Calculated properties

Task: estimate the PBE+D3(BJ) result for NiSbTe4 in P2/m, #10 ((010)-plane biaxial strain: +1.6%).
Answer: DOS near EF (about ±0.2 eV) 0.593 states/eV per atom, E_strained − E_unstrained 4.156 meV/atom and half-trace of the in-plane stress tensor (compression negative) 1.536 GPa

Q: What does DFT (PBEsol) give for WTiSi2 in Pmc21?
A: The DOS near EF (about ±0.2 eV) is 0.718 states/eV per atom.

Task: estimate the DFT (PBE) result for ordered Ge0.75Sn0.25 in C2/m, #12.
Answer: DOS near EF (about ±0.2 eV) 0.078 states/eV per atom

Q: What does LDA (VWN) give for TaGe2 in I4/mmm, #139 (+1% axial strain in the [100] direction)?
A: The DOS near EF (about ±0.2 eV) is 0.275 states/eV per atom and the mean Fermi speed is 7.825 10⁵ m/s.